{"compound": "Pb3Ge2Si", "space_group": "P3m1, #156", "method": "r2SCAN+rVV10", "calculated band gap E_g [eV]": 0.00}